Computed values

formula  space group  system  theory  remark  result
a-Si₃N₄ with an areal density of 4.3 per nm² for NH₂ and 4.3 per nm² for NH  -  2,2,6,6-tetramethyl-3,5-heptanedione (enol) adsorbed, 2.33 nm² cell  optB88-vdW//r2SCAN+rVV10  not checked against measurements; one patch of a glass that a learned potential made; the slab has a lower form  adsorption energy of the intact molecule, negative when bound -1.03 eV
niobium phosphide (NbP)  I4₁md  isolated [110] wire in vacuum, 0.66 nm in diameter,, 10 atoms per repeat, as Nb5P5  r²SCAN  not checked against measurements; partly reconstructed from the ideal cut  E − E_bulk per atom at 0 K 0.954 eV/atom; excess energy normalized by the nominal surface area at 0 K 1.56 J/m^2
zinc-blende SiGe  F4̄3m  point defect Znᵢ, an ordered alloy, net spin 0 μB at charge +2 and 1 μB at charge +1  r2SCAN + one-dimensional multiphonon theory with HSE06 coupling  one charge would lose its carrier to a band; other routes probably dominate; such values missed their lab check badly, and real capture can be far faster  σp(T = 300 K) for direct multiphonon capture of a hole at a defect of charge +1 1.1e-21 cm²
dissociation of adsorbed POF₃ into adsorbed PF₃ and O on Ir(111)  -  -  harmonic transition-state theory on optB88-vdW//rev-vdW-DF2  the same calculation in rev-vdW-DF2 missed its lab check on barriers  log10 of the forward rate coefficient in s⁻¹ at 200 °C 12.8; log10 of the forward rate coefficient in s⁻¹ at 300 °C 12.8; log10 of the forward rate coefficient in s⁻¹ at 400 °C 12.8; log10 of the reverse reaction rate per site in s⁻¹ at unit coverages and 300 °C 5.7; base-10 logarithm of the reactive sticking coefficient at 300 °C -0.9